r2SCAN+rVV10 gives O₃ precursor or reactant on an unpassivated monoclinic HfO₂(001) surface (not dissociated, surface concentration 0.95E14 cm-2) (remark: the surface is metastable, as it has a lower form; at best metastable, as a reacted form is lower in r2SCAN+rVV10; a bond of the surface opens) a net QTAIM charge of the adsorbate of -0.77 e and a VL shift upon adsorption of 0.29 eV.
r2SCAN+rVV10 gives NH₃ adsorbed on diamond(100)-(2×1) with one H on each dimer atom (not dissociated, surface concentration 0.99E14 cm-2) a slab deformation energy of 0.00 eV, a deformation energy of the adsorbate of 0.00 eV, an interaction term of the adsorption energy, with adsorbate and surface in their deformed geometries of -0.14 eV, a nonlocal correlation contribution to the adsorption energy (dispersion) of -0.08 eV, a zero-point energy change upon adsorption (ΔZPE) of 0.03 eV and a maximum harmonic frequency of the adsorbate of 3584 cm⁻¹.
r2SCAN+rVV10 gives the reaction Ru(acac)2(CO)2 → Ru(acac)2(CO)* + CO (Ru(acac)2(CO)2 = bis(acetylacetonato)dicarbonylruthenium) on amorphous SiO₂ with a methylated surface, used as a model of SiOCH, having 2.8 Si-CH₃ and 1.4 OH per square nanometer (1.45 nm² supercell) (remark: one patch of a glass that a learned potential made; the slab may have a lower form) a Ru–O separation at the saddle point for the bond that forms of 2.91 Å, a d_TS(Ru–C) of the bond cleaved in the reaction of 2.84 Å and a lower bound on the imaginary frequency along the reaction coordinate at the transition state of 102 cm⁻¹.
PBEsol on HSE06 geometries gives an As substitutional on Si (As_Si) in β-Si₃N₄ (charge -2, spin 1/2, about C1 symmetry, nucleus: Si with 4 N at 1.70 to 1.75 Å, 2.7 Å from the atom with the most spin) (remark: this charge is never the stable one) a N↑ − N↓ in the atom's Voronoi cell of 0.036 electrons.